First-principles data

harmonic transition-state theory on optB88-vdW//rev-vdW-DF2 run on the reaction Mo((CH3)3CNH)(NH2)* → Mo((CH3)3CNH2)(NH)* on Mo/N-terminated β-Mo2N(001) (remark: the same calculation in rev-vdW-DF2 missed its lab check on barriers) finished: base-10 logarithm of the reverse reaction rate constant in s⁻¹ at 300 °C = 4.1
harmonic transition-state theory on RPBE//rev-vdW-DF2 run on scission of surface-bound SiCl(CH₃)₃ into surface-bound SiCl(CH₃)₂ and CH₃ on Co(0001) (remark: the path may rise further; only an estimate, as no saddle converged; further bonds break past the saddle) finished: log10 of the reverse rate constant in s⁻¹ at 300 °C, per site at unit coverages = -0.7, log10 γ at 300 °C, γ = reaction probability per gas-surface collision = -21.3
harmonic transition-state theory on optB88-vdW//rev-vdW-DF2 run on H* + Co(CH₂CHCH₂)(CO)₃* → CH₃CHCH₂* + Co(CO)₃* on Si-terminated CoSi₂(111) (remark: the same calculation in rev-vdW-DF2 missed its lab check on barriers; the path may rise further; a lower path, on which other bonds change too, may exist; only an estimate, as no saddle converged) finished: log10 of the reverse rate constant in s⁻¹ at 300 °C, per site at unit coverages = -6.3
harmonic transition-state theory on optB88-vdW//rev-vdW-DF2 run on reaction Ti(N(CH3)2)2Cl* + AlH(CH3)2Cl* → TiH(N(CH3)2)2Cl* + Al(CH3)2Cl* on Al-terminated Al3Ti(110) (remark: the same calculation in rev-vdW-DF2 missed its lab check on barriers; an adsorbate has partly split; only an estimate, as no saddle converged) finished: log10 of the reverse rate constant in s⁻¹ at 300 °C, per site at unit coverages = 8.1
harmonic transition-state theory on optB88-vdW//rev-vdW-DF2 run on elementary step CH₂C* → CHC* + H* on the Si-terminated (011) surface of PtSi (axes b < a < c) (remark: the same calculation in rev-vdW-DF2 missed its lab check on barriers) finished: log10 of the reverse rate constant in s⁻¹ at 300 °C, per site at unit coverages = 3.5
harmonic transition-state theory on optB88-vdW//rev-vdW-DF2 run on Langmuir–Hinshelwood reaction AlH₃* + Ti(N(CH₃)₂)2Cl₂* → AlH₃Cl* + Ti(N(CH₃)₂)2Cl* on the Al-terminated (110) facet of γ-phase TiAl (remark: the same calculation in rev-vdW-DF2 missed its lab check on barriers; a bond is so stretched that an adsorbate may be little more than its pieces; further bonds break past the saddle) finished: log10 of the reverse rate constant in s⁻¹ at 300 °C, per site at unit coverages = 0.0
harmonic transition-state theory on RPBE//rev-vdW-DF2 run on the reaction cyclo[CH(CH(CH3)2)CH2CH2CH(CH3)CH2CH2]* → cyclo[C(CH(CH3)2)CH2CH2CH(CH3)CH2CH2]* + H* on Ru(10-11) (remark: a lower path, on which other bonds change too, may exist) finished: log10 of the reverse rate constant in s⁻¹ at 300 °C, per site at unit coverages = 1.0, log10 γ at 300 °C, γ = reaction probability per gas-surface collision = -22.0
harmonic transition-state theory on rev-vdW-DF2 run on dissociation of adsorbed HCOOH to adsorbed HCO and OH on the Mo(110) surface with CH₂CHCH₂ preadsorbed at a coverage of 2.7 nm⁻², 1.12 nm² of surface per periodic cell (remark: this method missed its lab check on clean surfaces' barriers; may be too fast, as any rise to the separated fragments isn't counted) finished: log10 of the reverse rate constant in s⁻¹ at 300 °C, per site at unit coverages = -2.9
harmonic transition-state theory on optB88-vdW//rev-vdW-DF2 run on the reaction SiICH2CHCH2* → SiCH2CHCH2* + I* on Ni/Si-terminated NiSi(111) (remark: the same calculation in rev-vdW-DF2 missed its lab check on barriers; a pose that displaces a surface atom is lower; the saddle has no imaginary mode on a rigid slab; the surface itself rearranges) finished: log10 of the reverse rate constant in s⁻¹ at 300 °C, per site at unit coverages = 11.0
harmonic transition-state theory on r2SCAN+rVV10//rev-vdW-DF2 run on decomposition of adsorbed Al(Me-amd)I to adsorbed AlI and adsorbed Me-amd on CoAl(110) terminated by both Al and Co, Me-amd: N,N'-dimethylacetamidinate (remark: the same calculation in rev-vdW-DF2 missed its lab check on barriers; the barrier may be far too high, as the path may not begin at the reactant's lowest pose; the slab's lower magnetic state isn't used) finished: log10 of the reverse rate constant in s⁻¹ at 300 °C, per site at unit coverages = 9.2
harmonic transition-state theory on RPBE//rev-vdW-DF2 run on CH₃Cl(ads) → CH₃(ads) + Cl(ads) on TiN(100) with mixed N/Ti termination (remark: a structure isn't fully relaxed) finished: log10 of the reverse rate constant in s⁻¹ at 300 °C, per site at unit coverages = -3.4, log10 γ at 300 °C, γ = reaction probability per gas-surface collision = -5.5
harmonic transition-state theory on r2SCAN+rVV10//rev-vdW-DF2 run on elementary step *HCN → *CN + *H on the Si/Ti-terminated (131) facet of TiSi₂ (C54 structure, a < b < c) (remark: the same calculation in rev-vdW-DF2 missed its lab check on barriers) finished: log10 of the reverse rate constant in s⁻¹ at 300 °C, per site at unit coverages = 8.1, log10 γ at 300 °C, γ = reaction probability per gas-surface collision = 0.0
harmonic transition-state theory on rev-vdW-DF2 run on SiH₂I₂* → SiH₂I* + I* on Cu(111) (remark: this method missed its lab check on barriers; it probably has a faster way to split) finished: log10 of the reverse rate constant in s⁻¹ at 300 °C, per site at unit coverages = 11.1, log10 γ at 300 °C, γ = reaction probability per gas-surface collision = 0.0
harmonic transition-state theory on rev-vdW-DF2 run on the reaction Al(Cp)* → Al* + (Cp)* on Al-terminated θ-CuAl2(001) precovered with 10.9 Al per nm², 1.46 nm² cell (remark: this method missed its lab check on clean surfaces' barriers; an adsorbed state may be short-lived) finished: log10 of the reverse rate constant in s⁻¹ at 300 °C, per site at unit coverages = 5.7
harmonic transition-state theory on r2SCAN+rVV10//rev-vdW-DF2 run on reaction MoBr₄* + Si* → MoBr₃* + SiBr* on Si-terminated tetragonal MoSi₂(112) (remark: the same calculation in rev-vdW-DF2 missed its lab check on barriers; the surface itself rearranges; a lower path, on which other bonds change too, may exist) finished: log10 of the reverse rate constant in s⁻¹ at 300 °C, per site at unit coverages = -11.8
harmonic transition-state theory on rev-vdW-DF2 run on the reaction NbCl* → Nb* + Cl* on Si-terminated NbSi2(10-12) (remark: this method missed its lab check on barriers; the surface itself rearranges) finished: log10 of the reverse rate constant in s⁻¹ at 300 °C, per site at unit coverages = 9.3
harmonic transition-state theory on RPBE//rev-vdW-DF2 run on I loss from adsorbed SiI₃N(C(CH₃)(NCH(CH₃)₂))(CH(CH₃)₂) to give SiI₂N(C(CH₃)(NCH(CH₃)₂))(CH(CH₃)₂)* and I* on the Si termination of NiSi₂(111) (remark: the barrier may be too low, as DFT didn't follow the whole path) finished: log10 of the reverse rate constant in s⁻¹ at 300 °C, per site at unit coverages = 3.5, log10 γ at 300 °C, γ = reaction probability per gas-surface collision = -19.2
harmonic transition-state theory on rev-vdW-DF2 run on Cl* + H₂O* → OH* + HCl* on Al-terminated Al₃Ta(110) (remark: this method missed its lab check on barriers) finished: log10 of the reverse rate constant in s⁻¹ at 300 °C, per site at unit coverages = 11.6
harmonic transition-state theory on RPBE//rev-vdW-DF2 run on *CH₃OH → *CH₂OH + *H on CH₂CHCH₂*-precovered Rh(111), 3.0 CH₂CHCH₂* nm⁻², 1.01 nm² of surface per periodic cell finished: log10 of the reverse rate constant in s⁻¹ at 300 °C, per site at unit coverages = 8.5
harmonic transition-state theory on rev-vdW-DF2 run on surface reaction SiH₃SiH₂SiH₂(a) → SiH₃SiH₂(a) + SiH₂(a) over Ni-terminated Ni₂Si(100) (δ phase, axes b < a < c) (remark: this method missed its lab check on barriers; a bond is so stretched that an adsorbate may be little more than its pieces; only an estimate, as no saddle converged) finished: log10 of the reverse rate constant in s⁻¹ at 300 °C, per site at unit coverages = 6.0
harmonic transition-state theory on r2SCAN+rVV10//rev-vdW-DF2 run on CH₃NH* → CH₃* + NH* step on the ScSi(010) slab with Sc and Si in its terminating layer (bulk axis order c < a < b) (remark: the same calculation in rev-vdW-DF2 missed its lab check on barriers; the program warned about an electronic state) finished: log10 of the reverse rate constant in s⁻¹ at 300 °C, per site at unit coverages = -4.2
harmonic transition-state theory on RPBE//rev-vdW-DF2 run on Si-precovered Ir(111) (16.5 × 10¹⁴ Si cm⁻²): H₂* → 2 H*, 1.03 nm² of surface per periodic cell (remark: the layer has a lower arrangement that the search missed; the layer is metastable) finished: log10 of the reverse rate constant in s⁻¹ at 300 °C, per site at unit coverages = -2.3, log10 γ at 300 °C, γ = reaction probability per gas-surface collision = -8.2
harmonic transition-state theory on rev-vdW-DF2 run on RhF₆* + AlCl₂* → RhF₅* + AlCl₂F* step on the (110) surface of RhAl with mixed Al/Rh termination (remark: this method missed its lab check on barriers; only an estimate, as no saddle converged) finished: log10 of the reverse rate constant in s⁻¹ at 300 °C, per site at unit coverages = -21.8
harmonic transition-state theory on optB88-vdW//rev-vdW-DF2 run on CH₂CHC(O)CHCHCHC* → CH₂CHC(O)CHCCHC* + H* on Ni(111) (remark: the same calculation in rev-vdW-DF2 missed its lab check on barriers) finished: log10 of the reverse rate constant in s⁻¹ at 300 °C, per site at unit coverages = 7.7